First-principles data

formula  system  method  remark  core-level In 3d binding-energy shift (relative to its element's mean in the defect-free film) [eV]
amorphous InGaZnO4 generated with a cooling rate of 270 K/ps  In atom (with a share of the trapped electrons; neighbours O at 2.11, 2.19, 2.23 and 2.33 Å; nearest metal Ga at 2.85 Å; 2.25 Å from the defect) at an O vacancy (charge 0; the missing O was bonded to 2 In, 1 Ga and 1 Zn; nearest metals Ga at 1.5 Å, Zn at 2.2 Å, In at 2.3 Å, In at 2.8 Å and Ga at 3.3 Å)  r²SCAN ΔSCF  not checked against measurements; a learned potential made the glass  -0.23